Computed values

PBEsol run on SnHfS3 (space group Pnma), (010) surface, 7.4 Å film (remark: doubtful: it includes the strain energy of another functional's geometry) finished: surface energy γ = 0.66 J m⁻²
PBEsol run on tetragonal AuSn3 (space group P4/mmm), (110) surface, film thickness 6.3 Å finished: surface energy γ = 0.55 J m⁻²
PBE run on tetragonal hafnium oxide, (100) surface, film thickness 7.1 Å (remark: doubtful: it includes the strain energy of another functional's geometry) finished: surface energy γ = 1.08 J m⁻²
PBE run on β-Ga2Se3 (space group Cc), (010) surface, 17.5 Å film (remark: doubtful: it includes the strain energy of another functional's geometry) finished: surface energy γ = 0.34 J m⁻²
r2SCAN run on monoclinic Ge3Si2C (space group Cm), (010) surface, film thickness 5.4 Å (remark: doubtful: it includes the strain energy of another functional's geometry) finished: surface energy γ = 1.24 J m⁻²
PBE+D3 run on β-germanium nitride (space group P63/m), (0001) surface, film thickness 7.8 Å (remark: doubtful: it includes the strain energy of another functional's geometry) finished: surface energy γ = 2.08 J m⁻²
r2SCAN run on chalcopyrite cadmium germanium arsenide (space group I-42d), (110) surface, film thickness 6.4 Å finished: surface energy γ = 0.59 J m⁻²
PBE run on monoclinic LiAsSe2 (space group C2/m), (110) surface, film thickness 5.4 Å (remark: doubtful: it includes the strain energy of another functional's geometry) finished: surface energy γ = 0.07 J m⁻²
PBE run on Ge3C (space group P3m1), (11-20) surface, 3.6 Å film finished: surface energy γ = 0.32 J m⁻²
rigid-ion Morse (force field) run on monoclinic ordered Ge0.5Si0.5O2 (space group P21/c), (001) surface, film thickness 4.7 Å finished: surface energy γ = 1.69 J m⁻²
MACE-MPA-0 (machine-learned potential) run on monoclinic BaSrCuO3 (space group C2/m), (100) surface, film thickness 6.5 Å finished: surface energy γ = 0.42 J m⁻²
PBE run on rhombohedral copper indium oxide (space group R3m), (11-20) surface, film thickness 5.2 Å finished: surface energy γ = 0.64 J m⁻²
PBE run on trigonal Zr2NbN3 (space group P-3m1), (10-10) surface, film thickness 8.4 Å finished: surface energy γ = 2.33 J m⁻²
PBEsol run on alpha-calcium hydride, (010) surface, film thickness 7.1 Å finished: surface energy γ = 0.74 J m⁻²
r2SCAN run on h-TiAl2, (010) surface, film thickness 12.2 Å (remark: doubtful: it includes the strain energy of another functional's geometry) finished: surface energy γ = 1.71 J m⁻²
LDA run on anatase-type zirconia, (001) surface, film thickness 8.1 Å (remark: doubtful: it includes the strain energy of another functional's geometry) finished: surface energy γ = 1.45 J m⁻²; vs experiment: ZrO2 (amorphous): mean surface energy 0.5 J/m² (surface in air, drop solution calorimetry)
revTPSS run on In2GaAs3 (space group I-4m2), (100) surface, 8.4 Å film (remark: doubtful: it includes the strain energy of another functional's geometry) finished: surface energy γ = 0.48 J m⁻²
PBE run on C38-type manganese aluminum germanide, (100) surface, film thickness 9.7 Å finished: surface energy γ = 1.35 J m⁻²
MACE-MPA-0 (machine-learned potential) run on NiAl (space group R-3m), (11-20) surface, 8.2 Å film finished: surface energy γ = 1.63 J m⁻²
PET-MAD-S 1.6 (machine-learned potential) run on hexagonal titanium (space group P6/mmm), (11-20) surface, film thickness 6.9 Å finished: surface energy γ = 2.37 J m⁻²; vs experiment: Ti (phase not stated): mean surface energy 1.69 J/m² (at melting point)
PBE run on HfTa2C3 (space group P-3m1), (10-10) surface, 11.0 Å film (remark: doubtful: it includes the strain energy of another functional's geometry) finished: surface energy γ = 3.84 J m⁻²
PBEsol run on orthorhombic molybdenum diphosphide (space group Cmc21), (010) surface, film thickness 11.2 Å finished: surface energy γ = 1.57 J m⁻²
PBEsol run on orthorhombic TaNi3 (space group Pmmn), (100) surface, film thickness 4.2 Å (remark: doubtful: it includes the strain energy of another functional's geometry) finished: surface energy γ = 2.80 J m⁻²
revPBE run on tetragonal CaPd2As2 (space group I4/mmm), (100) surface, film thickness 8.7 Å (remark: doubtful: it includes the strain energy of another functional's geometry) finished: surface energy γ = 0.73 J m⁻²
rigid-ion Morse (force field) run on orthorhombic tridymite (silica) (space group C2221), (110) surface, film thickness 4.4 Å finished: surface energy γ = 1.31 J m⁻²; vs experiment: SiO2 (amorphous, fused silica): mean surface energy 0.3 J/m² (approximate, solid-vapour)
MACE-MPA-0+D3(BJ) (machine-learned potential) run on N-melilite La2Si3N4O3, (100) surface, film thickness 11.7 Å finished: surface energy γ = 2.40 J m⁻²
PET-OMAD-S (machine-learned potential) run on rhombohedral GeSiCSn (space group R3m), (11-20) surface, film thickness 7.4 Å finished: surface energy γ = 1.19 J m⁻²
PBEsol run on trigonal ordered InAs0.5Sb0.5 (space group P3m1), (11-20) surface, film thickness 4.4 Å finished: surface energy γ = 0.37 J m⁻²
PBE+D3 run on orthorhombic tin dioxide (space group Pbca), (010) surface, film thickness 14.5 Å (remark: doubtful: it includes the strain energy of another functional's geometry) finished: surface energy γ = 1.55 J m⁻²
r2SCAN run on rhombohedral ordered Mg0.2Zn0.8Te (space group R3m), (11-20) surface, film thickness 6.5 Å finished: surface energy γ = 0.34 J m⁻²
MACE-MPA-0 (machine-learned potential) run on L11 CuNi (space group R-3m), (11-20) surface, film thickness 6.2 Å finished: surface energy γ = 2.05 J m⁻²
LDA run on tetragonal ZrGa3 (space group I4/mmm), (100) surface, film thickness 5.9 Å finished: surface energy γ = 1.82 J m⁻²